Computed values

Compound  Space group  System  Functional  Remark  Overall reaction energy per atom removed [eV]
β-ZrF4(100) with one added ZrF4 unit  -  reaction Zr* + 4 F* + 4 CH3OH(g) → Zr(OCH3)4(g) + 4 HF(g) at the added Zr atom (originally bonded to 6 F), 1.54 nm² cell  r²SCAN+rVV10  this method missed its lab check on which materials etch  3.97
CuCl (110)  -  reaction Cu* + Cl* + SMe2(g) → Cu vacancy + CuCl(SMe2)(g) at a top Cu atom (originally bonded to 3 Cl), 1.60 nm² surface cell  ωB97M-V//r²SCAN+rVV10  not checked against measurements; the whole slab distorted, so it may not be the real surface  1.02
alpha-AlF<sub>3</sub> (01-12) slab with one surplus AlF<sub>3</sub> formula unit on the surface  -  reaction Al* + 3 F* + DME(g) → AlF3(DME)(g) (DME = 1,2-dimethoxyethane) at the added Al atom (originally bonded to 5 F), 1.92 nm² surface cell  r²SCAN+rVV10  not checked against measurements  1.74
YF<sub>3</sub>(010) with a single extra YF<sub>3</sub> formula unit  -  reaction Y* + 3 F* + Sn(acac)2(g) → YF2(acac)(g) + SnF(acac)(g) at the added Y atom (originally bonded to 6 F), 1.66 nm² surface cell  rev-vdW-DF2//r²SCAN+rVV10  r2SCAN+rVV10 missed its lab check on which materials etch  1.99
(0001) surface of fluorinated α-Al<sub>2</sub>O<sub>3</sub>, 10.2 F atoms/nm²  -  reaction Al* + 3 F* + 3 Hacnac(g) → Al vacancy + Al(acnac)3(g) + 3 HF(g) (acnac = 4-iminopent-2-en-2-olate) at a top Al atom (originally bonded to 3 F and 3 O), after surface restructuring, in a cell of 1.37 nm²  ωB97M-V//r²SCAN+rVV10  r2SCAN+rVV10 missed its lab check on which materials etch; the surface has many rebuilt forms, and lower ones may exist  4.16
bulk PbF2  Fm-3m  etch reaction PbF2(s) + TMEDA(g) → PbF2(TMEDA)(g) (TMEDA = tetramethylethylenediamine)  rev-vdW-DF2//r²SCAN+rVV10  only r2SCAN+rVV10 has a lab check's verdict  0.99
fluorinated anatase TiO<sub>2</sub> (101) slab with 10.3 F atoms per square nanometre  -  reaction Ti* + 4 F* + HCOOH(g) → Ti vacancy + TiF3(HCOO)(g) + HF(g) at a top Ti atom (originally bonded to 4 O and 2 F), 1.16 nm² surface cell  rev-vdW-DF2//r²SCAN+rVV10  r2SCAN+rVV10 missed its lab check on which materials etch  3.34
CrF<sub>3</sub>(01-12) slab at its fivefold-coordinated site  -  reaction Cr* + 3 F* + 3 Hhfac(g) → Cr vacancy + Cr(hfac)3(g) + 3 HF(g) at a top Cr atom (originally bonded to 5 F), 1.27 nm² surface cell  HSE06-D3(BJ)//r²SCAN+rVV10  r2SCAN+rVV10 missed its lab check on which materials etch; includes a rearrangement of the surface  3.34